DFT results

Q: What does r2SCAN+rVV10 give for a surface Mo atom (bonded to 2 O and 10 Mo, and to F of the adsorbate; 1.1 Å below the adsorbate-free surface's top heavy atom) beside the adsorbed product of the step WF6 → WF5* + F* on Mo(110), with half a layer of O in threefold hollows (2×1) (coverage 0.89 per nm²) (remark: the product may have lower forms)?
A: The smallest bond length d(Mo–O) is 2.03 Å, the Mo-O bond length (max) is 2.05 Å, the shortest Mo–Mo bond length is 2.67 Å, the d_max(Mo–Mo) is 3.19 Å and the Mo–F bond length to the adsorbate is 2.29 Å.